Calculated properties

NaBa₂AuO₄ [P4/mmm, No. 123] by r²SCAN -> formation energy from the elements -1.96 eV/atom